Calculated properties

Calculations on the Σ93 (825)[11-2] symmetric tilt grain boundary in fcc Rh with r2SCAN yield a shortest Rh-Rh distance of 2.37 Å.